DFT results

compound & symmetry & case & functional & remark & result \\
\hline
hexagonal GeYZn & P6$_{3}$/mmc & In-on-Zn substitution (InZn), 25% In doping & HSE06 & - & density of states within about 0.4 eV of the Fermi level 0.266 states/eV per atom \\
monoclinic Cl$_{6}$HgPt & C2/m & freestanding sheet, layer count 2 & rVV10 & - & ionization potential 6.87 eV \\
Ti4IrCu & P4/mmm & (110) surface, 8.5 Å film & LDA & doubtful: it includes the strain energy of another functional's geometry & surface energy 2.50 J/m² \\
hexagonal Se$_{3}$TaTeW & P$\bar{6}$m2 & neutral missing Ta atom (VTa), 36 atoms per supercell, pure elements as reference & r²SCAN+rVV10 & - & defect formation energy 2.81 eV \\
monoclinic Cr$_{2}$Ga$_{2}$S$_{5}$Se & Cm & - & vdW-DF2 & - & mean electron mass 0.96 electron masses \\
CuPtZr$_{4}$ & - & slab model of the (100) surface, thickness ≈ 10 Å, Nb substituted for the outermost Zr & PBEsol & - & density of states within about 0.2 eV of the Fermi level 1.030 states/eV per atom \\
orthorhombic GeNbTe$_{4}$ & Cmc2$_{1}$ & freestanding sheet, 1L & PBEsol+DMFT & - & largest lasting moment of a d shell in the paramagnet 0.112 μB; largest instantaneous moment of a d shell 1.724 μB; mass enhancement of the quasiparticles 1.033 \\
MoRu4Al3 & P4/mmm & neutral Al vacancy (site 1 of 3), 32-atom cell & LDA & - & density of states within about 0.4 eV of the Fermi level 0.594 states/eV per atom \\